First-principles data

amorphous InGaZnO4, In atom (neighbours O at 2.09, 2.14, 2.17, 2.32 and 2.41 Å; H at 1.90 Å; nearest metal Zn at 3.05 Å; 1.9 Å from the defect) at interstitial H (charge -1; as H on metal; nearest metals In at 1.9 Å, Zn at 2.1 Å, Ga at 2.1 Å, Zn at 2.3 Å and In at 3.1 Å) | r2SCAN meta-GGA (remark: such values missed their lab check, which had only other elements; a learned potential made the glass; usually not the lowest form at this charge) | nuclear quadrupole interaction constant C_Q(¹¹⁵In): 302 MHz | η (EFG): 0.28